| formula | case | method | remark | result |
|---|---|---|---|---|
| amorphous Zr2Al2O7 | Ag on Al's site, mean over sites | HSE06 | this method failed its lab check; a learned potential made the glass | transition level above valence band (+1/0) 1.14 eV; transition level below conduction band (+1/0) 4.13 eV; transition level above valence band (0/-1) 2.01 eV; transition level below conduction band (0/-1) 3.26 eV; transition level above valence band (-1/-2) 2.34 eV; transition level below conduction band (-1/-2) 2.94 eV |
| non-crystalline In<sub>0.75</sub>Si<sub>0.19</sub>Sn<sub>0.06</sub>O<sub>1.625</sub> | - | r²SCAN+rVV10 | a learned potential made the glass | harmonic heat capacity (100 K) 0.173 J/(g K); harmonic heat capacity (150 K) 0.252 J/(g K); harmonic heat capacity (200 K) 0.313 J/(g K); harmonic heat capacity (250 K) 0.359 J/(g K); harmonic heat capacity (300 K) 0.393 J/(g K); harmonic heat capacity (400 K) 0.438 J/(g K) |
| non-crystalline La<sub>0.58</sub>Si<sub>0.42</sub>O<sub>1.71</sub> | - | r²SCAN+rVV10 | a learned potential made the glass | density 4.99 g/cm³ |
| non-crystalline As<sub>0.16</sub>Sb<sub>0.31</sub>Te<sub>0.53</sub> | - | r²SCAN with HSE06's shift | a learned potential made the glass | refractive index at 1550 nm 5.007 |
| amorphous Ta56Ga30Hf14 oxide | - | r²SCAN+rVV10 | a learned potential made the glass; this method failed its lab check; its conductivities tend to be low | Allen-Feldman thermal conductivity (600 K) 0.786 W/(m K) |
| non-crystalline SiAlO<sub>x</sub>N<sub>y</sub> (Si:Al = 63:37, O:N = 63:37) | - | r²SCAN+rVV10 | a learned potential made the glass | Cahill-Pohl minimum thermal conductivity at 300 K 1.4 W/(m K); Cahill-Pohl minimum thermal conductivity at high temperature 1.9 W/(m K); longitudinal speed of sound 8.08 km/s; transverse speed of sound 4.64 km/s |
| a-Fe<sub>0.77</sub>P<sub>0.16</sub>C<sub>0.07</sub> | - | r2SCAN | a learned potential made the glass | density 7.112 g/cm³; mean coordination 11.93; mean bond length 2.532 Å; formation energy -0.011 eV/atom |
| non-crystalline Zr<sub>0.93</sub>Lu<sub>0.07</sub>O<sub>1.965</sub> | - | r²SCAN with HSE06's shift | a learned potential made the glass | calculated Tauc gap 5.044 eV; refractive index at 633 nm 2.214 |
| non-crystalline Ga<sub>0.05</sub>Ge<sub>0.25</sub>Se<sub>0.7</sub> | - | r²SCAN+rVV10 | a learned potential made the glass; this method failed its lab check; its conductivities tend to be low | Allen-Feldman thermal conductivity at 300 K 0.150 W/(m K); thermal diffusivity at 300 K 0.118 mm²/s |
| non-crystalline SiAlO<sub>x</sub>N<sub>y</sub> (Si:Al = 70:30, O:N = 69:31) | - | r²SCAN+rVV10 | a learned potential made the glass; this method failed its lab check; its conductivities tend to be low | Allen-Feldman thermal conductivity at 300 K 1.17 W/(m K); thermal diffusivity at 300 K 0.567 mm²/s |
| amorphous Fe68B25Sc7 | - | r2SCAN | a learned potential made the glass; this method failed its lab check | vibrational thermal conductivity at 300 K 0.87 W/(m K) |
| non-crystalline Si<sub>0.45</sub>Al<sub>0.32</sub>P<sub>0.23</sub>O<sub>1.955</sub> | - | r²SCAN+rVV10 | a learned potential made the glass | harmonic heat capacity (500 K) 0.972 J/(g K); harmonic heat capacity (600 K) 1.04 J/(g K) |
| amorphous Si68Ca25Zr7 oxynitride with 5% N | - | r²SCAN+rVV10 | a learned potential made the glass | harmonic heat capacity (100 K) 0.262 J/(g K); harmonic heat capacity (150 K) 0.405 J/(g K); harmonic heat capacity (200 K) 0.520 J/(g K); harmonic heat capacity (250 K) 0.614 J/(g K); harmonic heat capacity (300 K) 0.690 J/(g K); harmonic heat capacity (400 K) 0.802 J/(g K) |
| non-crystalline In<sub>0.14</sub>Ge<sub>0.25</sub>As<sub>0.2</sub>Se<sub>0.41</sub> | - | r²SCAN with HSE06's shift | a learned potential made the glass; this method failed a lab check: Tauc gap, between like materials | calculated Tauc gap 0.841 eV |
| non-crystalline Zr–O (33.3 at.% Zr and 66.7 at.% O) | P<sub>Zr</sub> defect | HSE06 | this method failed its lab check; a learned potential made the glass | standard deviation over sites of the transition level above valence band (+1/0) 0.26 eV; standard deviation over sites of the transition level above valence band (0/-1) 0.22 eV; standard deviation over sites of the transition level above valence band (+1/-1) 0.13 eV |
| non-crystalline Ti<sub>0.6</sub>Ta<sub>0.35</sub>Al<sub>0.05</sub>O<sub>2.15</sub> | - | r2SCAN | a learned potential made the glass | static dielectric constant 23.304 |